r2SCAN meta-GGA gives tetragonal Hf3Si (space group #82) a bulk modulus B0 of 130 GPa.
AMSET without the carriers' screening of phonons (r²SCAN's bands fitted to HSE06's, with spin-orbit coupling) gives BaPo (space group P63/mmc) (temperature: 900, bands: hse06, carriers: electrons, doping: 19) an electron mobility at 900 K (AMSET) of 9 cm²/Vs, an AMSET electron mobility along the second-best axis at 900 K of 10 cm²/Vs, a relative contribution of polar optical phonons to electron scattering in the pure crystal at 900 K of 97 %, an electron POP scattering rate at 900 K (undoped crystal) of 406.9 per ps, a μe (n = 10¹⁹ cm⁻³, 900 K, AMSET) of 9 cm²/Vs and an electrical conductivity σ calculated with AMSET for 10¹⁹ cm⁻³ electron doping at 900 K of 14 S/cm.
HSE06 hybrid DFT predicts that MgHgS2 (space group P-4m2) has a lattice thermal conductivity κa at 300 K (Boltzmann transport, HSE06 hybrid functional) of 4.11 W/(m·K), a κ_lat along the b axis at 300 K from the phonon Boltzmann equation in HSE06 of 4.11 W/(m·K), a lattice part of the thermal conductivity parallel to c at 300 K (Boltzmann transport theory, HSE06 hybrid DFT) of 2.25 W/(m·K), a phonon mean-free-path at a normalised accumulated thermal conductivity of 0.5 at 300 K (Peierls–Boltzmann equation, HSE06) of 13.7 nm, a Tr(κL)/3 of the isotope-pure crystal at 300 K from the phonon Boltzmann equation with HSE06 of 3.54 W/(m·K) and a HSE06-BTE ratio of four-phonon to total scattering for heat-conducting modes at T = 300 K of 26.7 %.
r2SCAN meta-GGA predicts that hexagonal DyTa3S6 (0001) (space group #182) has a work function φ of 2.43 eV.
r2SCAN meta-GGA gives half-Heusler YNiBi a cell volume per atom of 22.4 Å^3/atom.
r²SCAN with the gap of HSE06, with independent particles predicts that Sr3Mg2CdZn3Sb6 (space group P31m) has an optical constant k of the film at 365 nm of 2.48 and a film refractive index at 365 nm of 4.05.
r²SCAN+D4 gives triclinic (BF3)(SOF2)(CF4)2 (110) (space group #1) a surface formation energy of 0.06 J/m².
r2SCAN meta-GGA gives cubic Zr3CdO (110) (space group #221) a work function φ of 3.52 eV.
r2SCAN meta-GGA gives cubic TaFeRuIn (space group #216) a G-modulus of 74 GPa and a modulus of elasticity of 194 GPa.
r2SCAN meta-GGA predicts that D022 TiAl3 (112) (space group #139) has a work function φ of 4.21 eV.
r²SCAN+rVV10 gives tetragonal Nb6PbTe (space group #129) an E_form of -0.11 eV atom⁻¹.
In the lab, VO (rock-salt, Fm-3m) shows a density of 5.758 g/cm³ (287 K). r²SCAN+U gives orthorhombic VO (space group #63) a density of 5.56 g/cm^3 and an energy relative to competing phases of 28 meV per atom.
When Bi2Te3 (R-3m) is measured, the thermal conductivity is 1.6 W/(m K) (lattice part, approximate). Boltzmann equation in r²SCAN+rVV10 gives rhombohedral Bi2Te3 (space group #166) (temperature: 300) a Tr(κL)/3 at 300 K from DFT (r2SCAN) and the Boltzmann transport equation of 1.72 W/(m·K), a r2SCAN BTE phonon thermal conductivity κph in the direction of poorest heat conduction at 300 K of 0.75 W/(m·K), a r2SCAN Boltzmann-transport lattice thermal conductivity anisotropy (highest/lowest direction) at 300 K of 2.95, an average phonon linewidth-to-frequency ratio at 300 K from the Boltzmann transport equation with r2SCAN of 2.13 % and a relative coherence contribution to the lattice thermal conductivity at 300 K (BTE, r2SCAN) of 5.18 %.
DD-r²SCANH with spin-orbit coupling predicts that hexagonal NaTaS2 (space group #194) has a DD-r2SCANH minimum direct gap minus fundamental gap of 0.86 eV.
r2SCAN meta-GGA predicts that Ti2Be2C3 (space group P-3m1) has a r2SCAN electron-phonon resistivity at 300 K in the lowest-resistivity direction of 12.14 μΩ cm.
HSE06 hybrid DFT gives rhombohedral MgHf2N2S2 (space group #166) a calculated smallest valence-to-conduction band separation at the same k-point of 3.51 eV.
HSE06 hybrid DFT gives tetragonal InSn2Br5 (space group #140) a calculated band gap of 2.80 eV.
r2SCAN meta-GGA gives hexagonal V3MoN4 (20-21) (space group #187) a surface formation energy of 2.89 J/m².
r2SCAN meta-GGA predicts that tetragonal Zn5GeAs2S4 (space group #115) has an E_form of -0.71 eV atom⁻¹.
r²SCAN+rVV10 gives Ba3La2Ge2S4 (space group R-3m) a density of 5.17 g/cm^3, an energy relative to competing phases of 64 meV per atom, an atomization energy per atom of 5.17 eV atom⁻¹ and a density of states at the Fermi level of 0.36 per eV per atom.
r2SCAN meta-GGA gives rhombohedral ScIrO3 (space group #161) a cell volume per atom of 11.2 Å^3/atom.
HSE06 hybrid DFT gives tetragonal Ca2PtH2 (space group #139) a cell volume per atom of 16.3 Å^3/atom.
r²SCAN+rVV10, for the best-conducting or the mean polarisation gives hexagonal Hf3Se4 (space group #194) (remark: above a zero of ε1 at 0.77 eV that is too damped to count) a first plasmon energy Ep (best-conducting or mean polarisation) of 20.19 eV.
HSE06 hybrid DFT predicts that tetragonal NaF2 (space group #139) has a calculated band gap of 3.53 eV.